Simulation summary

Task: estimate the MACE-MPA-0 (machine-learned potential) result for ordered Ta0.5Nb0.5O2 [P21/c].
Answer: bulk modulus 259 GPa

Q: What does PBEsol give for ordered Ge0.5Si0.5O2 [Pmn21] (under biaxial strain of +0.8% in the (001) plane)?
A: The lattice constant a is 2.805 Å, the lattice constant b is 8.726 Å, the lattice constant c is 4.269 Å, the density is 5.236 g/cm³, the mean distance to the nearest neighbour is 1.819 Å and the shortest distance from Ge to its first shell of neighbours is 1.853 Å.

Q: What does PBEsol give for RuCoNi2Si8 [R3m] (at 6 GPa)?
A: The volume is 13 Å³/atom.

Task: estimate the PBE result for AlRhMnTa [F-43m] (using the TaMnCoAl cell parameters).
Answer: longitudinal speed of sound in a polycrystal 6.509 km/s, transverse speed of sound in a polycrystal 3.507 km/s and elastic Debye temperature 494.5 K

Task: estimate the SevenNet-0 (machine-learned potential) result for Al3BN2As2 [Pmm2] (remark: doubtful: it relaxed to a cell whose proportions differ from the given one's by over 8%; without LO-TO splitting).
Answer: top optical phonon 779 cm-1

Task: estimate the PBEsol result for MoSiC2 [P3m1].
Answer: density 5.413 g/cm³, mean distance to the nearest neighbour 1.912 Å, lattice constant a 3.092 Å, lattice constant c 10.97 Å and mean distance from the Mo site to its 4 nearest neighbours 2.027 Å

Q: What does PBE give for Sc2GeSiO7 [Cm]?
A: The energy of formation is -2.8 eV/atom.

Task: estimate the PBEsol result for hexagonal close-packed Pd (applied [1-100]–[0001] shear of +4.5%).
Answer: density of states within about 0.2 eV of the Fermi level 2.294 states/eV per atom, mean Fermi velocity 2.321 10⁵ m/s, energy relative to the unstrained cell 2.945 meV/atom and shear stress 1.402 GPa

Task: estimate the PBE+U result for NiKCs2F6 [Fm-3m].
Answer: largest spin moment on one atom 2.330 μB

Q: What does r2SCAN give for Ru3Sb [Pm-3m]?
A: The volume is 15 Å³/atom.

Q: What does PBE+U give for CaCdF4 [Cmmm]?
A: The lowest optical phonon at the zone centre (negative if imaginary) is 51.28 cm⁻¹.

Q: What does PBE give for ordered AlP0.5Sb0.5 [R3m] (under biaxial strain of +0.5% in the (0001) plane)?
A: The computed band gap is 0.4 eV.

Q: What does r2SCAN give for Ga3Zr [I4/mmm] (using the TaGa3 cell parameters)?
A: The density of states within about 0.2 eV of the Fermi level is 0.248 states/eV per atom and the mean Fermi velocity is 7.861 10⁵ m/s.

Task: estimate the LDA result for NbVTaCN2 [Amm2] (under biaxial strain of -1.5% in the (010) plane).
Answer: density of states within about 0.4 eV of the Fermi level 0.323 states/eV per atom

Q: What does PET-OMat-S (machine-learned potential) give for Cu2ZnSnSe4 [Pmm2]?
A: The energy relative to the I-42m order is 24.23 meV/atom.

Task: estimate the PBEsol result for VNbTiN3 [P-6m2] (P-6m2 ordering, 0% unlike pairs).
Answer: density of states within about 0.4 eV of the Fermi level 0.453 states/eV per atom

Task: estimate the PET-OMat-S (machine-learned potential) result for NbTa2Ge6 [C222] (under biaxial strain of +1% in the (010) plane).
Answer: energy relative to the unstrained cell 3.176 meV/atom and mean in-plane stress, positive in tension 3.131 GPa

Task: estimate the PET-OMat-S (machine-learned potential) result for AlGaInSb3 [Imm2] (under biaxial strain of +2% in the (100) plane, other dimensions fixed).
Answer: lowest optical phonon at the zone centre (negative if imaginary) 45.17 cm⁻¹

Q: What does PET-MAD-S 1.6 (machine-learned potential) give for SnSc2SrO6 [R32]?
A: The volume is 13 Å³/atom.

Task: estimate the rVV10 result for Ge4SSe2Te [Pm] (under biaxial strain of +0.75% in the (001) plane).
Answer: lowest optical phonon at the zone centre (negative if imaginary) 22.87 cm⁻¹

Task: estimate the MACE-MPA-0 (machine-learned potential) result for NbTaLi2O6 [C2/c].
Answer: volume 13 Å³/atom

Q: What does PBE+U give for CrIr2Ca3O9 [Cmcm]?
A: The energy of formation is -2.2 eV/atom.

Q: What does r2SCAN give for Sr2RuTaO6 [P4/mmm] (+1.6% biaxial strain in the (001) plane)?
A: The density of states within about 0.2 eV of the Fermi level is 0.210 states/eV per atom, the spin polarisation near the Fermi level is -80.04 %, the largest spin moment on one atom is 0.833 μB, the energy relative to the unstrained cell is 8.303 meV/atom and the mean in-plane stress, positive in tension is 6.663 GPa.

Task: estimate the EAM (force field) result for Al4CuNi3 [R-3m] (under biaxial strain of -2% in the (0001) plane).
Answer: volume 13 Å³/atom

Task: estimate the rSCAN result for a sheet of MnBiInTe4.
Answer: density of states within about 0.2 eV of the Fermi level 0.119 states/eV per atom, spin polarisation near the Fermi level 82.51 % and largest spin moment on one atom 4.250 μB

Task: estimate the GW (G0W0 from PBE) result for zincblende ZnO.
Answer: computed band gap 1.5 eV
Experimentally, it has a band gap of 3.27 eV (zinc blende).

Task: estimate the PET-OMat-S (machine-learned potential) result for MnFePtNi [P4mm] (remark: without LO-TO splitting).
Answer: top optical phonon 246 cm-1

Task: estimate the PBE0@PBE result for MgSiO3 [C2/m] (under biaxial strain of +1.5% in the (100) plane).
Answer: computed smallest direct gap 7.555 eV
When unstrained MgSiO3 (enstatite, Pbca) is measured, the band gap is 8.8 eV (300 K, normal-incidence specular reflectance).

Task: estimate the rVV10 result for GeScSb3S7 [P3m1] (remark: without LO-TO splitting).
Answer: top optical phonon 308 cm-1

Task: estimate the PBEsol result for ordered AlP0.5As0.5 [R3m] (under biaxial strain of -0.5% in the (0001) plane).
Answer: static permittivity 11

Q: What does MACE-MPA-0 (machine-learned potential) give for CdPbSeTe [R3m] (P = 4.5 GPa)?
A: The volume is 27 Å³/atom.

Q: What does LDA give for NbTiPb2O6 [P4/mmm]?
A: The density of states within about 0.2 eV of the Fermi level is 0.253 states/eV per atom and the largest spin moment on one atom is 0.000 μB.